According to DFT-r2SCAN, a pair made of Al replacing Si and P replacing Si in 3C-SiC (F-43m, no. 216) (in its lowest form at each charge) (remark: not checked against measurements) has a relaxation volume (charge 0) of 0.9 Å³, a slope of the formation energy with tensile biaxial strain in the (001) plane (charge 0, minimum over orientations) of -26 meV/%, a slope of the formation energy with tensile biaxial strain in the (001) plane (charge 0, maximum over orientations) of -14 meV/%, a slope of the formation energy with tensile strain under uniaxial stress along [110] (charge 0, minimum over orientations) of -17 meV/% and a slope of the formation energy with tensile strain under uniaxial stress along [110] (charge 0, maximum over orientations) of -7 meV/%.
According to DFT-r2SCAN, a pair made of Ca replacing La and an O vacancy in rhombohedral LaAlO3 (in its lowest form at each charge) (remark: rough, as the host's stress is far from linear; the pair may not be bound; not checked against measurements) has a relaxation volume (charge -1, Fermi level at the valence band top) of -3.4 Å³, a relaxation volume (charge -1, Fermi level at the conduction band bottom) of -2.5 Å³, a slope of the formation energy with tensile biaxial strain in the (001) plane (charge -1, Fermi level at the valence band top) of 81 meV/%, a slope of the formation energy with tensile strain under uniaxial stress along [100] (charge -1, Fermi level at the valence band top, minimum over orientations) of -29 meV/% and a slope of the formation energy with tensile strain under uniaxial stress along [100] (charge -1, Fermi level at the valence band top, maximum over orientations) of 42 meV/%.
At the DFT-r2SCAN level, a pair made of Fe replacing Ga and Ge replacing Ga in wurtzite GaN (P63mc, no. 186) (in its lowest form at each charge) (remark: not checked against measurements) shows a relaxation volume (charge +1, Fermi level at the valence band top) of 0.4 Å³, a relaxation volume (charge +1, Fermi level at the conduction band bottom) of 6.1 Å³, a slope of the formation energy with tensile biaxial strain in the (001) plane (charge +1, Fermi level at the valence band top) of -37 meV/%, a slope of the formation energy with tensile strain under uniaxial stress along [100] (charge +1, Fermi level at the valence band top, minimum over orientations) of -13 meV/% and a slope of the formation energy with tensile strain under uniaxial stress along [100] (charge +1, Fermi level at the valence band top, maximum over orientations) of -11 meV/%.
At the DFT-HSE06 level, a pair made of Hf replacing Al and Hf replacing Al in theta-Al2O3 (in its lowest form at each charge) (remark: the pair may not be bound; not checked against measurements) shows a relaxation volume (charge +2, Fermi level at the valence band top) of 22.0 Å³, a relaxation volume (charge +2, Fermi level at the conduction band bottom) of 36.5 Å³, a slope of the formation energy with tensile biaxial strain in the (001) plane (charge +2, Fermi level at the valence band top) of -446 meV/% and a slope of the formation energy with tensile strain under uniaxial stress along [100] (charge +2, Fermi level at the valence band top) of -95 meV/%.